Simulation summary

crystal, space group, system, method, remark, result
HfZr7N8O4, Imm2, -, MS-B86bl, doubtful: it includes the strain energy of another functional's geometry, formation energy -2.09 eV/atom
(101̄0) ZrNiAuAl surface, P3̄m1, d_slab = 11.0 Å, PET-MAD-S 1.6 (machine-learned potential), -, surface energy 2.13 J/m2
In2ZrSe3, P21/m, "S substituting for Se (3-fold site), 1 in 12", vdW-DF-cx, doubtful: it includes the strain energy of another functional's geometry, substitution energy -0.51 eV
ZrGaSe, P4/nmm, -, PBEsol, -, volume 18.7 Å³/atom
Pt₂TeSe, P6̄m2, -, PBEsol, -, volume 19.9 Å³/atom
FeNiZn₂, P4/mmm, -, PBEsol, -, longitudinal speed of sound in a polycrystal 5.444 km/s; transverse speed of sound in a polycrystal 2.852 km/s; elastic Debye temperature 417.6 K
WO₂Cl₂, Cc, "2D form, 3-layer", LDA, -, electron affinity 6.07 eV
Zr₃Te, -, "film with its surfaces parallel to the (110) planes, around 10 angstroms thick, outermost tellurium swapped out for selenium", LDA (VWN), -, density of states within about 0.2 eV of the Fermi level 1.226 states/eV per atom
AgNCO, P2₁/m, "2D form, 3-layer", HISS, -, mean electron effective mass 0.95 m_e
(100) TiRh₂Sn surface, I4/mmm, d_slab = 8.2 Å, r²SCAN, -, mean distance to the nearest neighbour 2.652 Å; distance between the film's outermost nuclei 6.755 Å; shortest distance between two atoms 2.564 Å
(010) TlCdSb surface, Pnma, d_slab = 7.4 Å, r²SCAN, -, electron affinity 3.93 eV
LaY₅Sb₄As₂, P1, -, r²SCAN, -, formation energy -1.53 eV/atom
Pt₄GaSn, P4/mmm, -, HSE03, -, density of states within about 0.2 eV of the Fermi level 0.301 states/eV per atom
Cs₃K₂NaP₃H₃, R3, -, PET-MAD-S 1.6+D3(BJ) (machine-learned potential), -, bulk modulus 14 GPa
(010) MgCdZn₃Te₅ surface, Cm, d_slab = 8.8 Å, WC, -, electron affinity 3.42 eV
(110) Pb₃Se₂Te surface, P2/m, d_slab = 11.4 Å, HSE06, -, computed smallest direct gap 0.969 eV
(100) Fe₃Pt surface, I4/mmm, d_slab = 7.3 Å, HISS, "doubtful: the run may have ended in a false, metastable or unconverged electronic or spin state", work function 4.34 eV
(101̄0) Ti₃Co₂Ga₃ surface, P6̄2m, d_slab = 22.8 Å, r²SCAN, -, surface energy 2.48 J/m2
Ca2AgIn, Fm-3m, "Pt substituting for Ag, 1 in 8", vdW-DF-cx, -, density of states within about 0.4 eV of the Fermi level 0.634 states/eV per atom
Sc3AsTe3, P21/m, -, LDA, -, density of states within about 0.4 eV of the Fermi level 0.234 states/eV per atom
BaCaCuAl, R3m, "Ni_Al, site fraction 1/7", LDA, doubtful: it includes the strain energy of another functional's geometry, substitution energy 0.40 eV
ZrGe2O6, P-31m, -, SevenNet-0 (machine-learned potential), without LO-TO splitting, highest zone-center phonon frequency 702 cm-1
Zr₆N₅O, C2/m, -, TM, -, density of states within about 0.4 eV of the Fermi level 0.356 states/eV per atom
YAlO3, Pnma, "(001) surface, 5.2 Å film", HSE12, -, ionization energy 6.92 eV